Calculated properties

Li2Ni3Zn4(0001) slab (P-3m1, #164), no spin
functional: r²SCAN
surface energy σ: 1.2 J/m²

La2GaP (Cmcm), (101) surface
functional: r²SCAN
surface energy σ: 0.8 J/m²

YHf2N3(001) slab (I4/mmm, #139)
functional: r²SCAN
surface energy σ: 1.4 J/m²

ZnSnAsP(001) slab (I212121, #24), another cut
functional: r²SCAN
remark: may be polar
surface energy σ: 1.0 J/m²

IrB3(20-21) slab (P63/mmc, #194)
functional: r²SCAN
surface energy σ: 1.8 J/m²

Hg8Bi(10-1) slab (P-1, #2)
functional: r2SCAN+rVV10
surface energy σ: 0.5 J/m²

MgZnSn2As4(001) slab (I-4, #82)
functional: r2SCAN+rVV10
surface energy σ: 0.9 J/m²

LiMgAlMo3O12 (R-3), (01-15) surface
functional: r²SCAN
surface energy σ: 0.5 J/m²